DFT results

Compound	Case	Theory	Remark	Initial-state chemical shift of the Zn 1s binding energy from its mean in the defect-free film [eV]	ΔE_B(Zn 1s, initial state) with respect to the same site in the defect-free cell [eV]
low-density amorphous InGaZnO4 (5.24 g/cm³)	Zn atom (bonded to 4 O; 3.47 Å from the defect) at interstitial H (charge -1; as H on metal; nearest metals Zn at 1.7 Å, Zn at 1.8 Å, Zn at 3.5 Å, Ga at 3.6 Å and In at 3.7 Å)	r2SCAN	not checked against measurements; a learned potential made the glass; usually not the lowest form at this charge; includes a lasting rearrangement of the glass; without the cell's charged background, about 0.2 eV higher per unit of positive charge; with the core hole its sign may differ	-0.14	-0.01